Computed values

monoclinic RbLiScF5 (C2/c)
functional: r2SCAN meta-GGA
hole mass (at 8° from the normal to the bc plane): 7.3 m_e
hole mass (along b): 37 m_e

cubic RbTaI6 (F-43m)
functional: r2SCAN+rVV10
volume: 45.1 Å³/atom

tetragonal Cs2PaIBr5 (I4mm)
functional: HSE06 hybrid DFT
calculated least direct gap: 3.34 eV

tetragonal BaSrAg2Te2F2 (P4mm)
functional: r2SCAN shifted to the HSE06 gap
refractive index at long wavelengths: 2.45
electronic permittivity: 5.98
refractive index at 589 nm: 2.67
birefringence at long wavelengths: 0.035
birefringence at 589 nm: 0.100
onset of direct absorption at 1 per μm: 2.34 eV